First-principles data

When CaBe2Ge2-type SmNi2As2 is calculated with r²SCAN, the band centre from the Fermi level (filled shells, As 4p) is -4.45 eV.
When AgZr2TeO8 in C2/m is calculated with r²SCAN, the electron density of states mass is 6.1 m_e, the effective density of conduction states at 300 K is 3.8e+20 per cm³, the distance to the next conduction band of its spin is 1.44 eV, the hole mass is 1.5 m_e, the hole density of states mass is 3.6 m_e and the effective density of valence states at 300 K is 1.7e+20 per cm³.
We ran r²SCAN on CuCaSr in C2/m, No. 12 and found that its reflectance (450 nm) is 52 %, its reflectance (550 nm) is 65 %, its reflectance (633 nm) is 71 % and its reflectance (650 nm) is 73 %.
We ran r²SCAN on Ni<sub>4</sub>ZrP<sub>2</sub> in P4<sub>2</sub>/mnm, No. 136 and found that its interband ε2 (3 eV) is 11 and its interband ε2 (5 eV) is 8.9.
We ran r²SCAN on Ga<sub>4</sub>AgPt<sub>3</sub>Ca<sub>2</sub> in P-4m2, No. 115 and found that its reflectance (450 nm) is 59 %, its reflectance (550 nm) is 66 %, its reflectance (633 nm) is 70 % and its reflectance (650 nm) is 71 %.
We ran HSE on KNp3O9 in Pm and found that its calculated least direct gap is 2.60 eV.
When Zn<sub>2</sub>VO<sub>5</sub>H in Pnma, No. 62 is calculated with r2SCAN shifted to the HSE06 gap, the refractive index at 589 nm (along a) is 2.06, the refractive index at 589 nm (along b) is 2.04 and the refractive index at 589 nm (along c) is 2.06.
We ran r²SCAN on Au<sub>2</sub>AgBa<sub>2</sub> in Immm, No. 71 and found that its nearest neighbours (Ag–Au) is 3.00 Å and its nearest neighbours (Ba–Au) is 3.34 Å.
We ran r2SCAN+rVV10 on SnCaK<sub>2</sub>Br<sub>6</sub> in R3, No. 146 and found that its distance to the next valence band is 1.11 eV.
When BaNiIrZn in R3m is calculated with r²SCAN, the plasma frequency is 3.36 eV, the rms Fermi velocity is 3.78 ×10⁵ m/s, the resistivity times mean free path is 18.8 ×10⁻¹⁶ Ω m², the lowest plasma frequency is 2.08 eV, the highest plasma frequency is 3.85 eV and the resistivity times mean free path along best axis is 14.1 ×10⁻¹⁶ Ω m².
We ran HSE on C<sub>11</sub>H<sub>11</sub>N<sub>9</sub>O<sub>3</sub> in P-1, No. 2 and found that its calculated band gap is 3.43 eV.
We ran r²SCAN on ZnIr<sub>2</sub>Sr<sub>2</sub> in Immm, No. 71 and found that its field gradient Vzz (Sr) is -8.46 ×10²¹ V/m², its field gradient's asymmetry (Sr) is 0.87, its quadrupole coupling size (Sr) is 62.4 MHz, its highest NQR line (Sr) is 9.73 MHz, its field gradient Vzz (Zn) is 8.77 ×10²¹ V/m² and its field gradient's asymmetry (Zn) is 0.93.